Calculated properties

[r²SCAN+rVV10] 4H-SiC(0001) with 1 ML of H (one atop each surface Si), reaction Si-H* + RuCp2 → Si-Ru(C5H5)* + CpH (RuCp2 = bis(cyclopentadienyl)ruthenium), in-plane cell area 0.98 nm² (remark: this method missed its lab check on barriers; a higher saddle may lie on the way; on the hexagonally stacked one of this polytype's two terraces): activation barrier from the adsorbed state = 3.10 eV, saddle-point energy relative to the isolated reactants = 2.70 eV
[r²SCAN] a-InGaZnO₄ model prepared by cooling at 270 K/ps, Zn atom (bonded to 5 O; 3.86 Å from the defect) at an O vacancy holding two H (charge +2; as one H on metal and a hydroxyl; the missing O was bonded to 2 In and 2 Ga; nearest metals Ga at 1.8 Å, In at 2.0 Å, Ga at 2.4 Å, In at 2.6 Å and In at 3.7 Å) (remark: not checked against measurements; a learned potential made the glass; without the cell's charged background, about 0.2 eV higher per unit of positive charge; with the core hole its sign may differ): Zn 1s binding energy shift in the initial-state approximation, relative to the Zn mean in the pristine film = 0.28 eV, initial-state ΔBE(Zn 1s) vs. the same atom without the defect = 0.39 eV
[a collision-limit estimate on r²SCAN-D4//PBE0-D3(BJ) with Lindemann falloff] gas-phase reaction TaH3Cp2 → TaH2Cp2 + H (remark: not checked against measurements): lg(k_upper / s⁻¹) at 300 °C, 100 Pa of N₂ = -7.0
[r²SCAN] cubic diamond (carbon), Pd interstitial: r_min(Pd–C), charge state q = 0 = 1.81 Å, r_min(Pd–C), charge state q = -1 = 1.79 Å
[r²SCAN+rVV10] ZrO₂:Ba (Pca2₁, 3.12% cation-site substitution, 1.56% of O sites vacant for charge balance), lattice-matched to the polar phase's (001) plane under +2% biaxial strain, own minimum-energy orientation, cation disorder from a single Zr₃₁BaO₆₃ SQS (remark: not checked against measurements): energy relative to the polar orthorhombic Pca2_1 film = -15.2 meV per formula unit
[r²SCAN+rVV10] CuCl₂(001) slab, top Cu atom (originally bonded to 4 Cl) carrying 1 CH3 (the surface has 1 Cl fewer), 1.67 nm² slab cell (remark: a lower magnetic state may exist; a state may be metastable; an electron also moves, which the equation doesn't show; its electronic state is in doubt): Bader charge on Cu = 0.90 e, net Bader charge of all ligands = 0.04 e, displacement of the Cu atom toward the vacuum = 0.25 Å, minimum Cu-surface bond length = 2.19 Å, number of surface bonds retained by the Cu atom = 3
[a collision-limit estimate on CCSD(T)//PBE0-D3(BJ)] the gas-phase reaction Ge(Me-amd)2 → Ge(Me-amd) + Me-amd, Me-amd: N,N'-dimethylacetamidinato (remark: not checked against measurements; the program warned about an electronic state): common logarithm of an upper bound on the high-pressure-limit rate constant in s⁻¹ at 200 °C = -14.3, common logarithm of an upper bound on the high-pressure-limit rate constant in s⁻¹ at 300 °C = -8.1, common logarithm of an upper bound on the high-pressure-limit rate constant in s⁻¹ at 400 °C = -3.8
[HSE] wurtzite gallium nitride in P6₃mc, hexagonal, Sb-on-N substitution, energetically preferred configuration in each charge state (remark: the spin is unsure; not checked against measurements): lowest eigenvalue of the elastic dipole tensor in charge state +2, with the Fermi level at the VBM (positive for lattice expansion) = 27.7 eV, middle of the three eigenvalues of the elastic dipole P, charge state q = +2, Fermi level pinned at the VBM, P > 0 for expansion = 27.7 eV, largest eigenvalue of the defect force-dipole tensor at charge +2, with the Fermi level at the valence band edge (positive when the defect expands the lattice) = 32.2 eV
[PBE0-D3(BJ)/SMD//B3LYP-D4] the aqueous cleavage of the Ga-O bond of [Ga(OH)3-OSi(OH)3]⁻ (a cluster model of a silicate of Ga) by water, 3 further explicit waters, in pure water, hydrolysis (remark: this method missed its lab check; the metal has fewer neighbors than in many solids, so may react far more easily than its film; the metal may hold too few waters; ωB97M-V's barriers on metals are below measured ones; forms with a further bridge, which can be much lower, were left out): maximum Gibbs energy rise from the reactants or any minimum to a later transition state at 25 °C = 72.8 kJ mol⁻¹, log10(k_Eyring/s⁻¹) per bond at 25 °C in pure water = 0.0
[ωB97M-V/SMD//B3LYP-D4] H₂SO₄ attack on an Al(OH)₂(H₂O)-OAl(OH)₂(H₂O) cluster representing Al₂O₃ with Al–O bond rupture in aqueous medium, 3 additional explicit water molecules, 1 M preassociated etchant, incoming ligand binds to the metal first (remark: this method missed its lab check; the metal has fewer neighbors than in many solids, so may react far more easily than its film; the metal may hold too few waters; ωB97M-V's barriers on metals are below measured ones; forms with a further bridge, which can be much lower, were left out): maximum Gibbs energy rise from the reactants or any minimum to a later transition state at 25 °C = 69.1 kJ mol⁻¹, base-10 logarithm of the per-bond Eyring rate in s⁻¹ at 25 °C and a pre-associated etchant concentration of 1 mol L⁻¹ = 0.7
[r²SCAN+rVV10] polar o-phase (Pca21) ZrO₂ (001) film with 6 layers of metal ions and vacuum on both sides, [001] polar axis, 1×2 in-plane supercell, 1 extra O²⁻ on the positive surface and 1 missing from the negative surface per 53 Å² (remark: not checked against measurements): layer-averaged bond length for cation layer 1 (layer 1 at the positive polar face) = 2.046 Å, layer-averaged bond length for cation layer 2 (layer 1 at the positive polar face) = 2.141 Å, layer-averaged bond length for cation layer 3 (layer 1 at the positive polar face) = 2.156 Å, layer-averaged bond length for cation layer 4 (layer 1 at the positive polar face) = 2.149 Å, layer-averaged bond length for cation layer 5 (layer 1 at the positive polar face) = 2.138 Å, layer-averaged bond length for cation layer 6 (layer 1 at the positive polar face) = 2.080 Å
[HSE] quartz (silica) in P3₂21, trigonal, Sn-on-Si substitution neighboring an O interstitial, charge +1, spin 1/2, about C1 symmetry, nucleus: Si with 4 O at 1.59 to 1.62 Å, 5.17 Å from the atom with the most spin: Voronoi spin population of the atom = 0.000 electrons
[r²SCAN] sapphire (alumina), Ag-on-Al substitution, energetically preferred configuration in each charge state (remark: not checked against measurements): (-/2-) charge transition level above the VBM = 3.11 eV, pressure coefficient of ε(-1/-2) − EV = 20 meV/GPa, pressure dependence of the (-1/-2) level depth below EC, d(EC − ET)/dP = 30 meV/GPa
[r²SCAN+rVV10] Cl-covered cubic TaN(100) at a coverage of 7.8 Cl atoms/nm², starting from the clean surface, 0.77 nm² slab cell (remark: r2SCAN+rVV10's magnetism here may be an artefact; the starting surface has a lower form): vacuum level relative to the Fermi level = 5.97 eV, work function change relative to the unmodified surface = 2.85 eV
[scalar-relativistic r²SCAN] isolated neutral Fe–Pt atom pair, Φ = V/VC, with VC the bare-nucleus Coulomb repulsion, lowest electronic state found (remark: not checked against measurements): screening function at an interatomic distance of 0.3 Å = 0.114, screening function at an interatomic distance of 0.35 Å = 0.0875, screening function at an interatomic distance of 0.4 Å = 0.0677, screening function at an interatomic distance of 0.45 Å = 0.0534, screening function at an interatomic distance of 0.5 Å = 0.0427, screening function at an interatomic distance of 0.6 Å = 0.0276
[ωB97X-D3(BJ)] gaseous W(OH)ClF4: permanent dipole moment = 3.58 D
[r²SCAN+rVV10//rev-vdW-DF2] Al(C2H5)2(EtCp) adsorbed on Al/Co-terminated CoAl(110) (remark: the same calculation in rev-vdW-DF2 missed its lab check on binding energies; the slab's lower magnetic state isn't used): Gibbs adsorption energy within the harmonic approximation at 200 °C and 10 Pa = -1.97 eV, Gibbs adsorption energy within the harmonic approximation at 300 °C and 10 Pa = -1.62 eV, Gibbs adsorption energy within the harmonic approximation at 400 °C and 10 Pa = -1.27 eV
[r²SCAN+rVV10//rev-vdW-DF2] H loss from cyclo[C(CHCH)CHCHCHCHCH]* to the surface, giving cyclo[C(CHC)CHCHCHCHCH]* + H*, on Ru(101̄1) (remark: the same calculation in rev-vdW-DF2 missed its lab check): forward activation barrier from the adsorbed reactant = 0.37 eV
[PBE0-D3(BJ)//ωB97X-D3(BJ)] gas-phase negative ion formation via e⁻ + AlH₂(OH) → AlH(OH)⁻ + H (remark: not checked against measurements): thermodynamic threshold energy at 0 K = 2.39 eV
[HSE] substrate-free 1L-InSe with one adsorbed Ni atom (remark: the same atoms are lower as another defect; such sites, shapes and spins missed their lab check): net spin polarization N_↑ − N_↓ in the +2 charge state = 2 Bohr magnetons, separation between the Ni atom and its closest neighbour, Se, for q = +2 = 2.40 Å, height of the Ni atom above the outermost atomic plane (q = +2) = 0.94 Å, net Bader charge of Ni in the +2 charge state = 0.81 e, net spin polarization N_↑ − N_↓ in the +1 charge state = 1 Bohr magnetons, separation between the Ni atom and its closest neighbour, Se, for q = +1 = 2.35 Å
[harmonic transition-state theory on RPBE//rev-vdW-DF2] SiF₃I(ads) → SiF₃(ads) + I(ads) on Si-terminated TaSi₂(101̄2): log10 of the reaction probability per gas-surface collision at 300 °C = -10.2
[harmonic transition-state theory on r²SCAN+rVV10//rev-vdW-DF2] CH₃N(ads) → CH₃(ads) + N(ads) on Si-terminated NiSi₂(111) (remark: the same calculation in rev-vdW-DF2 missed its lab check on barriers): log10 of the forward rate constant in s⁻¹ at 200 °C = -9.1, log10 of the forward rate constant in s⁻¹ at 300 °C = -5.1, log10 of the forward rate constant in s⁻¹ at 400 °C = -2.2, log10(k_rev/s⁻¹) at 300 °C, per site at unit coverages = -7.8
[GGA-PBEsol] titanium trialuminide (Al₃Ti) in I4/mmm, tetragonal, randomly placed interstitial O atoms, D0₂₂ structure, 12.0 defects per 100 lattice sites: closest O···O contact = 2.37 Å, shortest O–Ti distance = 2.00 Å, shortest O–Al distance = 1.77 Å, closest Ti···Ti contact = 3.32 Å, shortest Ti–Al distance = 2.56 Å, closest Al···Al contact = 2.58 Å
[r²SCAN] ruthenium monosilicide (RuSi) in Pm3̄m, cubic, free-standing 0.81 nm diameter [100] nanowire, 12 atoms per unit cell, composition Ru₆Si₆, T = 300 K, transport along the wire axis (remark: not checked against measurements; magnetic here, unlike the bulk, perhaps spuriously; functionals differ widely on its moments; its moments gain little, and may vanish with more k-points): conductance in the ballistic limit = 6.07 G₀, area-normalized ballistic conductance = 0.921 ×10¹⁵ S/m², bulk-normalized ballistic conductance per area = 2.13, ratio of electrical conductivity to that of the bulk for a common constant relaxation time = 0.869, majority-spin fraction of the ballistic conductance = 42 %